At the r2SCAN with HSE06 band edges level, Pt3Cu on amorphous ZrO2 (remark: a learned potential made the glass; doubtful) shows an E_F − E_v at the interface of 2.97 eV.
According to r2SCAN with HSE06 band edges, ZrO2 covered by Pt3Pd (remark: a learned potential made the glass; doubtful) has an E_F − E_v at the interface of 2.81 eV.
At the r2SCAN with hybrid band edges level, 4H-SiC with an Al2Si2O7 overlayer (remark: a learned potential made the glass) shows a valence band offset (barrier for holes) of 3.54 eV.
According to r2SCAN with HSE06 band edges, SiO2 covered by Pt3Ca (remark: a learned potential made the glass; doubtful) has an E_F − E_v at the interface of 5.77 eV.
According to r2SCAN with HSE06 band edges, ZrO2 covered by Rh3Al (remark: a learned potential made the glass; doubtful) has an E_F − E_v at the interface of 3.48 eV.
At the r2SCAN with hybrid band edges level, 4H-SiC with an Al0.5Si0.5N1.17 overlayer (remark: a learned potential made the glass) shows a valence band offset (barrier for holes) of -0.0160 eV.
According to r2SCAN with HSE06 band edges, HfO2 covered by CrTi (remark: a learned potential made the glass; doubtful) has an E_F − E_v at the interface of 4.25 eV.
At the r2SCAN with HSE06 band edges level, HfSiO4 covered by Mg (remark: a learned potential made the glass; doubtful) shows an E_F − E_v at the interface of 5.16 eV.
At the r2SCAN with HSE06 band edges level, HfO2 covered by Sb3Ti (remark: a learned potential made the glass; doubtful) shows an E_F − E_v at the interface of 3.60 eV.
At the r2SCAN with HSE06 band edges level, CrIr on amorphous HfO2 (remark: a learned potential made the glass; doubtful) shows an E_F − E_v at the interface of 3.49 eV.
According to r2SCAN with HSE06 band edges, ZrO2 covered by Mg3Ir (remark: a learned potential made the glass; doubtful) has an E_F − E_v at the interface of 4.35 eV.
At the r2SCAN with HSE06 band edges level, ZrO2 covered by TiSi3 (remark: a learned potential made the glass; doubtful) shows an E_F − E_v at the interface of 3.88 eV.